{"formula": "amorphous Ga-Zn oxide (Ga:Zn = 1:5)", "case": "Zn atom (bonded to 4 O; 3.33 Å from the defect) at interstitial H (charge +1; as a hydroxyl; nearest metals Zn at 2.3 Å, Zn at 2.3 Å, Zn at 2.5 Å, Zn at 2.6 Å and Zn at 2.6 Å)", "xc": "r²SCAN", "remark": "such values missed their lab check; a learned potential made the glass", "⁶⁷Zn NQCC (C_Q) [MHz]": 23.8, "asymmetry ηQ of the quadrupole coupling tensor": 0.66}
{"formula": "amorphous In-Zn-O with In:Zn = 1:5", "case": "Zn atom (bonded to 4 O; 3.87 Å from the defect) at an O vacancy holding two H (charge 0; as two H on metals; the missing O was bonded to 4 Zn; nearest metals Zn at 1.9 Å, Zn at 1.9 Å, Zn at 2.3 Å, Zn at 2.4 Å and Zn at 3.1 Å)", "xc": "LAK on r2SCAN geometries", "remark": "such values missed their lab check; a learned potential made the glass", "⁶⁷Zn NQCC (C_Q) [MHz]": 38.2}